Simulation summary

formula; space group; case; theory; remark; result; expt.
Mg2NbPd3; P4/mmm; (101) surface, 11.3 Å film; GGA-PBEsol; -; surface energy 1.85 J/m²; -
Y5NiSe4; I4/m; -; MACE-MPA-0 (machine-learned potential); -; bulk modulus B0 64 GPa; -
(001) MgZrRh surface; Pnma; d_slab = 12.2 Å; GGA-PBEsol; -; work function 3.55 eV; -
CaV2O5; P21/m; -; GGA-PBEsol; doubtful: it relaxed to a cell whose proportions differ from the given one's by over 8%; largest local magnetic moment (spin contribution) 0.691 μ_B; -
Ba₂Ag₄SbAs₃; C222; tin substitutional on arsenic (5-fold site), 1 of 9 replaced; GGA-PBEsol; -; "lattice parameter a 6.547 Å; lattice parameter b 6.529 Å; c lattice constant 11.07 Å; avg. dopant–NN distance (5 neighbors) 2.768 Å; change in average atomic volume 1.384 %"; -
Au₂Al; Cmc2₁; -; HSE; doubtful: it includes the strain energy of another functional's geometry; formation energy from the elements -0.32 eV per atom; Au2Al (γ): formation enthalpy -104.7 kJ/mol
YPd2Si; P63/mmc; -; PET-MAD-S 1.6 (machine-learned potential); -; bulk modulus B0 131 GPa; -
IrO2; P42/mnm; Sc substituting for Ir, 1 in 8; vdW-DF2; -; density of states within about 0.4 eV of the Fermi energy 0.476 states/eV per atom; -
PdAu2In; I-4m2; neutral Au vacancy (site 2 of 2), 32-atom cell, from the pure elements; r²SCAN; -; E_form 0.35 eV; -
cubic BaSi₂; -; yttrium substitutional on barium, 1 of 8 replaced; LDA; doubtful: it includes the strain energy of another functional's geometry; substitution energy 0.41 eV; -
CdIn₂S₂Se₂; C2; lead substitutional on indium (site 1 of 2), 1 of 10 replaced; HSE; -; substitution energy 1.67 eV; -
(10-10) Fe₃Al₂Ge surface; P6₃/mmc; d_slab = 8.4 Å; HSEsol; -; net magnetization 1.27 Bohr magnetons per atom; -
NiBi₂F₈; -; nanosheet; r2SCAN+rVV10; -; largest local magnetic moment (spin contribution) 1.750 μ_B; -
(010) GeO₂ surface; Cc; d_slab = 13.4 Å; GGA-PBEsol; doubtful: the cells may differ in a second way, such as a distortion that only some of them made, so their differences needn't come from the stated change; computed Eg (direct) 2.377 eV; bulk GeO2 (rutile, P42/mnm): band gap 4.68 eV
Ti₆Mo₂AlCo₃; Cmmm; -; GGA-PBEsol; -; "density of states within about 0.4 eV of the Fermi energy 0.819 states/eV per atom; spin polarization P close to the Fermi level 4.54 %; largest local magnetic moment (spin contribution) 0.392 μ_B; excess enthalpy over a mechanical mixture of Cmmm Ti₃MoAl₂ and Cmmm Ti₃MoCo₂ 43.51 meV/atom"; -
Rh₄NiSi₂; R-3m; -; PBEsol+DMFT; -; computed band gap 0.00 eV; -